Calculated properties

According to r²SCAN, Ba2BiNbO6 in C2/m (remark: without LO-TO splitting) has a highest-frequency Γ mode without LO–TO splitting of 751 cm⁻¹.